First-principles data

formula, symmetry, method, remark, result
infinite-layer SrCuO2, P4/mmm, r2SCAN, -, net magnetization 0.00 μB per atom
Ti2Ta2AlC3, P63/mmc, r2SCAN, -, shear modulus 152 GPa; modulus of elasticity in tension 366 GPa
NaBr (110)/Ca₂SnO₄ (010), -, r2SCAN+rVV10, -, ideal work of separation (W_sep) 1.03 J m⁻²; d_min (film–substrate) 2.23 Å; interface dipole barrier 0.697 eV
TaC (100) on a SiC (110) [F4̄3m] substrate, -, r2SCAN+rVV10 with HSE06 band edges, this method failed a lab check: a barrier's change between two metals on one substrate, electron Schottky barrier 0.483 eV; hole Schottky barrier 1.74 eV
Mo₂N (001)/AlN (101̄0), -, r2SCAN+rVV10, this method failed a lab check: work of separation, ideal work of separation (W_sep) 2.47 J m⁻²
"R-3m PdCoO2(0001) on Pm-3m Sc3InN(111), fit 4", -, r2SCAN+rVV10, -, ideal work of separation (W_sep) 5.61 J m⁻²; d_min (film–substrate) 1.91 Å; Φ(film) − Φ(substrate) 3.89 eV
"WC (101̄1)/TaSb₂ (001), coincidence cell 4", -, r2SCAN+rVV10, -, ideal work of separation (W_sep) 3.82 J m⁻²; d_min (film–substrate) 2.29 Å; Φ(film) − Φ(substrate) 0.437 eV
monolayer antimonene/TiSe₂, -, r2SCAN+rVV10, -, energy per unit area to separate the interface into unrelaxed slabs 0.254 J m⁻²; vertical distance between the monolayer and the surface 3.43 Å; contact work function 5.53 eV; vacuum-level shift ΔE_vac upon sheet adsorption -0.485 eV